With DFT (PBEsol), we obtain for magnesium cadmium zinc telluride (MgCdZn2Te4) (P3m1) a theoretical smallest direct gap of 0.913 eV.
With HSE06@PBE, we obtain for KSbO3 (Pnma) (+2.4% biaxial strain in (100), no Poisson relaxation) (remark: doubtful: a single step from semilocal orbitals may not be sound here) a theoretical smallest direct gap of 0.411 eV.
Calculations on Cd3Se2Te (Cmc2_1) with HSE06@PBE yield a theoretical smallest direct gap of 1.456 eV.
With HSE06@PBE, we obtain for GeBi2Sb2Se7 (P3m1) (biaxially strained by -1% in the (0001) plane) (remark: doubtful: the step to a band edge, which was taken from another method's bands, may not hold here) a theoretical smallest direct gap of 0.372 eV.
Calculations on sodium indium chloride (NaInCl4) (R-3m) (external pressure of 4.5 GPa) with revTPSS yield a theoretical smallest direct gap of 3.011 eV.
With PBE0@PBE, we obtain for Cd2SeTe (R3m) (+3% biaxial strain in (0001), no Poisson relaxation) a theoretical smallest direct gap of 1.500 eV.
With optB86b-vdW, we obtain for Al4PAs2Sb (Cm) (in the unit cell of Ga4PAs2Sb) a theoretical smallest direct gap of 0.971 eV.
Calculations on lead hafnium tin oxide (Pb2HfSnO6) (Pmm2) with SCAN yield a theoretical smallest direct gap of 2.705 eV.